Computed values

dielectric-dependent range-separated hybrid r2SCAN gives Sn-site Ge in free-standing 1T-SnS2 single layer (remark: one charge is never the lowest in HSE06 (negative U); such values missed their lab check) a trap level Et − Ev (+2/+1) of 1.23 eV, a trap depth Ec − Et (+2/+1) of 2.35 eV and an ε(+2/+1) vs. vacuum of -6.79 eV.
r2SCAN+rVV10 with spin–orbit coupling predicts that S adatom on a freestanding 1T-phase HfS2 monolayer (remark: one charge is never the lowest in HSE06 (negative U); such values missed their lab check) has a trap level Et − Ev (+2/+1) of -0.19 eV, a trap depth Ec − Et (+2/+1) of 1.75 eV, an ε(+2/+1) vs. vacuum of -6.83 eV, a trap level Et − Ev (+1/0) of -0.25 eV, a trap depth Ec − Et (+1/0) of 1.82 eV and an ε(+1/0) vs. vacuum of -6.89 eV.
r2SCAN+rVV10 predicts that W-substitutional Se in freestanding ML 2H-WSe2 (remark: such values missed their lab check) has a trap level Et − Ev (+1/0) of 0.05 eV, a trap depth Ec − Et (+1/0) of 1.65 eV, an ε(+1/0) vs. vacuum of -5.30 eV, a trap level Et − Ev (0/−1) of 1.16 eV, a trap depth Ec − Et (0/−1) of 0.55 eV and an ε(0/-1) vs. vacuum of -4.19 eV.
DFT-r2SCAN gives the niobium interstitial in c-Si (total magnetic moment 1 μB for q = 0 and 0 μB for q = -1) (remark: this method missed its lab check) a trap level Et − Ev (0/−1) of 0.64 eV and a trap depth Ec − Et (0/−1) of 0.13 eV. As measured, Si (Fd-3m) has a defect level below the conduction band of 0.28 eV (single crystal, for Nb, acceptor, interstitial, DLTS).
DD-RSH-CAM + a hydrogenic model with r2SCAN's band mass gives Ge on Te's site in trigonal Te in P3121 (remark: an unsure finite-size correction; not converged with the cell's size; spin-orbit coupling matters here, and is left out; this method missed its lab check) a trap level Et − Ev (0/−1) of 0.00 eV and a trap depth Ec − Et (0/−1) of 0.44 eV.
r2SCAN with HSE06 band edges gives substitutional titanium on the silicon site in α-Si3N4 (6c Wyckoff site, 4 N neighbors, mean distance 1.74 Å) (remark: less sure for a partly filled d or f shell; may be too deep; the host's gap may be too narrow; this method missed its lab check) a trap level Et − Ev (0/−1) of 4.18 eV and a trap depth Ec − Et (0/−1) of 1.95 eV.
DD-r2SCAN gives a vacancy of Si in alpha-quartz SiO2 in P3221 (net spin 0 μB at charge 0 and 1 μB at charge -1, in a metastable form at charge -1) (remark: one charge is never the lowest (negative U)) a trap level Et − Ev (0/−1) of 5.87 eV and a trap depth Ec − Et (0/−1) of 4.71 eV.
r2SCAN+rVV10 gives an adatom of H on free-standing monolayer SnO (remark: such values missed their lab check) a trap level Et − Ev (+1/−1) of 1.77 eV, a trap depth Ec − Et (+1/−1) of 1.64 eV and an ε(+1/-1) vs. vacuum of -4.08 eV.
DD-RSH-CAM predicts that substitutional phosphorus on the oxygen site in ZrHfO4 in P21 (ordered alloy, 2a site coordinated by 2 Zr, 1 Hf and 1 O at an average distance of 2.21 Å) (remark: an unsure finite-size correction; this method missed its lab check) has a trap level Et − Ev (+5/+3) of 3.43 eV and a trap depth Ec − Et (+5/+3) of 3.31 eV.
r2SCAN+rVV10 with HSE06 band edges predicts that the nitrogen interstitial in zincblende AlSb (remark: a lower state may be missing; spin-orbit coupling matters here, and is left out) has a trap level Et − Ev (+1/0) of 0.17 eV, a trap depth Ec − Et (+1/0) of 1.59 eV, a trap level Et − Ev (0/−1) of 0.83 eV, a trap depth Ec − Et (0/−1) of 0.92 eV, a trap level Et − Ev (−1/−3) of 1.12 eV and a trap depth Ec − Et (−1/−3) of 0.64 eV.
DFT-HSE06 gives substitutional silicon on the nitrogen site in wurtzite AlN (total magnetic moment 1 μB for q = 0 and 0 μB for q = -1) a trap level Et − Ev (0/−1) of 2.93 eV and a trap depth Ec − Et (0/−1) of 2.66 eV.
DD-r2SCAN gives substitutional tin on the hafnium site in monoclinic HfO2 in P21/c (total magnetic moment 1 μB for q = -1 and 0 μB for q = -2) (remark: one charge is never the lowest (negative U)) a trap level Et − Ev (−1/−2) of 4.89 eV and a trap depth Ec − Et (−1/−2) of 1.69 eV.
r2SCAN+rVV10 gives S-substitutional Pb in freestanding ML 2H-MoS2 (remark: such values missed their lab check) a trap level Et − Ev (0/−1) of 1.46 eV, a trap depth Ec − Et (0/−1) of 0.31 eV, an ε(0/-1) vs. vacuum of -4.70 eV, a trap level Et − Ev (−1/−2) of 2.39 eV, a trap depth Ec − Et (−1/−2) of -0.62 eV and an ε(-1/-2) vs. vacuum of -3.77 eV.
DFT-HSE06 predicts that N on O's site next to a vacancy of Al in theta-Al2O3 in C2/m (in its lowest form at each charge) (remark: not checked against measurements) has a trap level Et − Ev (0/−2) of 2.63 eV, a pressure dependence of the (0/-2) level above EV, d(ET − EV)/dP of -8 meV/GPa and a pressure dependence of the (0/-2) level depth below EC, d(EC − ET)/dP of 53 meV/GPa.
DD-RSH-CAM predicts that Ta on Be's site in wurtzite BeO in P63mc (remark: spin-orbit coupling matters here, and is left out; less sure for a partly filled d or f shell; the host's gap may be too wide) has a trap level Et − Ev (+3/+2) of 4.57 eV, a trap depth Ec − Et (+3/+2) of 7.11 eV, a trap level Et − Ev (+2/+1) of 5.72 eV, a trap depth Ec − Et (+2/+1) of 5.95 eV, a trap level Et − Ev (+1/0) of 8.19 eV and a trap depth Ec − Et (+1/0) of 3.48 eV.
DFT-r2SCAN predicts that one N atom replacing one O atom in amorphous Ga-Zn oxide (Ga:Zn atomic ratio 1:1) (O site originally coordinated by Ga (1.79 Å) and two Zn (1.90 and 1.95 Å)) (remark: a learned potential made the glass; not checked against measurements, and a related check on crystals missed; one site in one model; includes a lasting rearrangement of the glass) has a trap level Et − Ev (+1/−1) of 0.76 eV.